Simulation summary

We ran r2SCAN+rVV10 on cobalt aluminide (110) on a niobium(110) substrate and found that its W<sub>sep</sub> is 4.59 J/m², its shortest distance across the interface is 2.65 Å and its contact potential difference Φ(film) − Φ(substrate) is 0.28 eV. We ran r2SCAN+rVV10 on aluminum(001) in contact with magnesium fluoride (100) (rutile type) (remark: this method failed a lab check: a work of adhesion's change between two substrates) and found that its W<sub>sep</sub> is 0.20 J/m², its interfacial work of adhesion (bounded above by 2γ of the metal) is 0.20 J/m² and its wetting angle is 146 degrees. We ran r2SCAN+rVV10 on magnesium silicon arsenide (101) on a silver gallium selenide (101) substrate, coincidence cell 3 and found that its W<sub>sep</sub> is 1.06 J/m², its minimum film–substrate interatomic distance is 2.51 Å and its interface dipole is -0.82 eV. We ran r2SCAN+rVV10 on Sn(100) on TaC(001) (rock salt structure) and found that its W<sub>sep</sub> is 1.19 J/m², its interfacial work of adhesion (bounded above by 2γ of the metal) is 1.19 J/m², its wetting angle is 0 degrees and its interfacial separation is 2.74 Å.